First-principles data

compound & symmetry & method & remark & mixing energy relative to AgInSb and AgSnSb in the Ima2 structure [meV atom⁻¹] \\
\hline
monoclinic Ag$_2$InSnSb$_2$ & Cm, No. 8 & optB88-vdW & doubtful: it includes the strain energy of another functional's geometry & -3.170 \\